First-principles data

At the HSE06+D3(BJ) level, C<sub>10</sub>H<sub>8</sub>I<sub>2</sub>N<sub>2</sub>Pt (C2/c, monoclinic) shows a calculated band gap of 2.51 eV.